First-principles data

| Compound | System | Functional | Remark | Result |
|---|---|---|---|---|
| Al(CH₃)₃* ⟶ Al(CH₃)₂* + CH₃* on Al/Co-terminated CoAl(110) with a CO areal density of 6.6 per nm² | 0.91 nm² cell | harmonic transition-state theory on rev-vdW-DF2 | this method missed its lab check on clean surfaces' barriers; the layer rearranges into a higher form than its reference, and a lower one may exist; no saddle, as the path falls straight to the products; DFT didn't follow the whole path | log10 of the reverse rate constant in s⁻¹ at 300 °C, per site at unit coverages 2.1; decadic logarithm of the reactive sticking coefficient at 300 °C in the absence of blocking by the layer -2.0 |
| the reaction Al(CH3CH(CH2)CH3)3I* + Cu* → Al(CH3CH(CH2)CH3)2I* + Cu(CH3CH(CH2)CH3)* on Al/Cu-terminated θ-CuAl2(101) | - | harmonic transition-state theory on optB88-vdW//rev-vdW-DF2 | the same calculation in rev-vdW-DF2 missed its lab check on barriers; a bond is so stretched that an adsorbate may be little more than its pieces | log10 of the reverse rate constant in s⁻¹ at 300 °C, per site at unit coverages 3.3 |
| reaction Si2H6* → 2 SiH3* on Ni/Si-terminated NiSi(111) precovered with 0.6 iPr-dad per nm² | 1.54 nm² cell, iPr-dad: 1,4-diisopropyl-1,4-diazabutadiene | harmonic transition-state theory on RPBE//rev-vdW-DF2 | - | log10 of the reverse rate constant in s⁻¹ at 300 °C, per site at unit coverages -7.5; decadic logarithm of the reactive sticking coefficient at 300 °C in the absence of blocking by the layer -13.0 |
| the reaction Mo(CH3)Cl4* + H* → MoCl4* + CH4* on Mo(111) | - | harmonic transition-state theory on RPBE//rev-vdW-DF2 | the path may rise further; only an estimate, as no saddle converged; further bonds break past the saddle | log10 of the reverse rate constant in s⁻¹ at 300 °C, per site at unit coverages 9.0 |
| reaction O₂* → 2 O* on Ir(211) precovered with 1.6 MeCp per nm² | 1.82 nm² cell | harmonic transition-state theory on r²SCAN+rVV10//rev-vdW-DF2 | the same calculation in rev-vdW-DF2 missed its lab check on clean surfaces' barriers; no saddle was found on the path | log10 of the reverse rate constant in s⁻¹ at 300 °C, per site at unit coverages -11.2 |
| the reaction CH3CH2I* → CH3CHI* + H* on Rh(111) precovered with 9.9 CO per nm² | 1.01 nm² cell | harmonic transition-state theory on rev-vdW-DF2 | this method missed its lab check on clean surfaces' barriers; the layer rearranges into a higher form than its reference, and a lower one may exist; an adsorbed state may be short-lived | log10 of the reverse rate constant in s⁻¹ at 300 °C, per site at unit coverages 8.8 |
| dissociation of adsorbed Si₃H₈ into adsorbed SiH₃SiH₂SiH₂ and H on the Si-terminated C54-TiSi₂(111) surface precovered with 1.7 C₆H₆/nm² | 1.82 nm² cell | harmonic transition-state theory on RPBE//rev-vdW-DF2 | an adsorbed state may be short-lived; the saddle is mainly another motion than the bond's breaking; may be too fast, as any rise to the separated fragments isn't counted | log10 of the reverse rate constant in s⁻¹ at 300 °C, per site at unit coverages 9.1 |
| reaction MoCp2* → Mo(cyclo[CCHCHCHCH])(Cp)* + H* on Mo/Si-terminated tetragonal MoSi2(110) | - | harmonic transition-state theory on RPBE//rev-vdW-DF2 | an adsorbate's ring lies on the surface, and has nearly left its metal | log10 of the reverse rate constant in s⁻¹ at 300 °C, per site at unit coverages 8.8 |
| the reaction O3* → O2* + O* on Ru(10-15) precovered with 2.2 tmm per nm² | 1.35 nm² cell, tmm: trimethylenemethane | harmonic transition-state theory on optB88-vdW//rev-vdW-DF2 | the same calculation in rev-vdW-DF2 missed its lab check on clean surfaces' barriers; the layer rearranges into a lower form than its reference; an adsorbed state may be short-lived; it may split as it lands; the layer has a lower arrangement that the search missed; the layer rearranges into a higher form than its reference, and a lower one may exist; the search may have missed a lower arrangement of the layer; the barrier may be far too high, as the top wasn't joined to the reactant; no saddle, as the path falls straight to the products; further bonds break past the saddle | log10 of the reverse rate constant in s⁻¹ at 300 °C, per site at unit coverages -23.0 |
| H loss from adsorbed Si₃H₈ to give SiH₃SiH₂SiH₂* and H* on the Co/Si termination of CoSi(100) after preadsorption of 8.5 Cl atoms nm⁻² | 1.17 nm² cell | harmonic transition-state theory on optB88-vdW//rev-vdW-DF2 | the same calculation in rev-vdW-DF2 missed its lab check on clean surfaces' barriers; the surface itself rearranges; the layer rearranges into a higher form than its reference, and a lower one may exist | log10 of the reverse rate constant in s⁻¹ at 300 °C, per site at unit coverages 11.0; decadic logarithm of the reactive sticking coefficient at 300 °C in the absence of blocking by the layer -10.9 |
| surface reaction cyclo[CH(SiI)CHCHCHCH]* → cyclo[CH(Si)CHCHCHCH]* + I* over the Si-terminated (110) plane of Mo₅Si₃ | - | harmonic transition-state theory on optB88-vdW//rev-vdW-DF2 | the same calculation in rev-vdW-DF2 missed its lab check on barriers; the barrier may be far too high, as the path may not begin at the reactant's lowest pose | log10 of the reverse rate constant in s⁻¹ at 300 °C, per site at unit coverages 2.8 |
| reaction Co(tmeda)Cl2* + Si* → Co(tmeda)Cl* + SiCl* on Si-terminated CoSi2(111) | tmeda: tetramethylethylenediamine | harmonic transition-state theory on RPBE//rev-vdW-DF2 | the barrier may be too low, as DFT didn't follow the whole path | log10 of the reverse rate constant in s⁻¹ at 300 °C, per site at unit coverages 3.2 |
| the reaction C2H2* → CHC* + H* on Al/Rh-terminated RhAl(110) precovered with 15.8 Al per nm² | 1.01 nm² cell | harmonic transition-state theory on r²SCAN+rVV10//rev-vdW-DF2 | the same calculation in rev-vdW-DF2 missed its lab check on clean surfaces' barriers; the surface itself rearranges; an adsorbed state may be short-lived | log10 of the reverse rate constant in s⁻¹ at 300 °C, per site at unit coverages 7.8 |
| Si₂H₆* → SiH₃SiH₂* + H* on I-precovered, Si-terminated Mo₃Si(110) (5.9 I/nm²) | 1.35 nm² cell | harmonic transition-state theory on rev-vdW-DF2 | this method missed its lab check on clean surfaces' barriers; getting through the layer probably has a higher barrier | log10 of the reverse rate constant in s⁻¹ at 300 °C, per site at unit coverages 10.5; decadic logarithm of the reactive sticking coefficient at 300 °C in the absence of blocking by the layer -5.4 |
| reaction ZrCp2Cl2* + Al(C2H5)2* → ZrCp2Cl* + Al(C2H5)2Cl* on Al-terminated D023-ZrAl3(110) | - | harmonic transition-state theory on RPBE//rev-vdW-DF2 | only an estimate, as no saddle converged; a reactant or product has no intact minimum | log10 of the reverse rate constant in s⁻¹ at 300 °C, per site at unit coverages 3.3 |
| reaction Si3H8* → SiH3SiH2SiH2* + H* on Si-terminated PtSi(011) (axes b < a < c) precovered with 3.8 CH3 per nm² | 1.58 nm² cell | harmonic transition-state theory on RPBE//rev-vdW-DF2 | - | log10 of the reverse rate constant in s⁻¹ at 300 °C, per site at unit coverages -4.2 |
| reaction Ni(tmeda)Cl2* + Al(CH3)3* → Ni(tmeda)Cl* + Al(CH3)3Cl* on Ni(111) | tmeda: tetramethylethylenediamine | harmonic transition-state theory on RPBE//rev-vdW-DF2 | a bond is so stretched that an adsorbate may be little more than its pieces; the path may rise further; only an estimate, as no saddle converged | log10 of the reverse rate constant in s⁻¹ at 300 °C, per site at unit coverages 6.5 |
| the reaction Hf(NH2)Cp2Cl2* → HfCp2Cl2* + NH2* on Hf/N-terminated HfN(100) | - | harmonic transition-state theory on RPBE//rev-vdW-DF2 | - | log10 of the reverse rate constant in s⁻¹ at 300 °C, per site at unit coverages 4.1 |
| SiH₃SiH₂SiH₂–H bond-breaking step Si₃H₈* → SiH₃SiH₂SiH₂* + H* on Ni-terminated δ-Ni₂Si(100) (b < a < c) with 13.4 Si nm⁻² preadsorbed | 1.05 nm² cell | harmonic transition-state theory on RPBE//rev-vdW-DF2 | the surface itself rearranges | log10 of the reverse rate constant in s⁻¹ at 300 °C, per site at unit coverages -4.8; log10 of the reaction probability per gas-surface collision at 300 °C -13.3 |
| reaction Ni(CH3N(CH3)CH2C(CH3)O)(dmap)* → Ni(dmap)* + CH3N(CH3)CH2C(CH3)O* on Al-terminated Ni2Al3(10-11) | dmap: 1-dimethylamino-2-propoxide | harmonic transition-state theory on RPBE//rev-vdW-DF2 | - | log10 of the reverse rate constant in s⁻¹ at 300 °C, per site at unit coverages -6.6 |
| step in which adsorbed N₂H₄ and adsorbed F react to give adsorbed NH₂NH and adsorbed HF on Pt(111) | - | harmonic transition-state theory on r²SCAN+rVV10//rev-vdW-DF2 | the same calculation in rev-vdW-DF2 missed its lab check on barriers | log10 of the reverse rate constant in s⁻¹ at 300 °C, per site at unit coverages 7.0 |
| the reaction Al(CH3)3* → Al(CH3)2* + CH3* on Al-terminated RuAl(100) precovered with 2.5 Me-amd per nm² | 1.61 nm² cell, Me-amd: N,N'-dimethylacetamidinate | harmonic transition-state theory on RPBE//rev-vdW-DF2 | the layer rearranges into a higher form than its reference, and a lower one may exist | log10 of the reverse rate constant in s⁻¹ at 300 °C, per site at unit coverages 5.9 |
| surface reaction Al(CH₃)₂Cl(ads) + Ti(CH₃)Cl₃(ads) → Al(CH₃)₂Cl₂(ads) + Ti(CH₃)Cl₂(ads) on Al-terminated Al₃Ti(110) | - | harmonic transition-state theory on rev-vdW-DF2 | this method missed its lab check on barriers; further bonds break past the saddle | log10 of the reverse rate constant in s⁻¹ at 300 °C, per site at unit coverages 7.7 |
| the reaction Si3H8* → SiH3SiH2SiH2* + H* on Si-terminated NiSi2(111) precovered with 15.6 Ni per nm² | 1.15 nm² cell | harmonic transition-state theory on optB88-vdW//rev-vdW-DF2 | the same calculation in rev-vdW-DF2 missed its lab check on clean surfaces' barriers; an adsorbate has partly split; an adsorbed state may be short-lived | log10 of the reverse rate constant in s⁻¹ at 300 °C, per site at unit coverages 8.1 |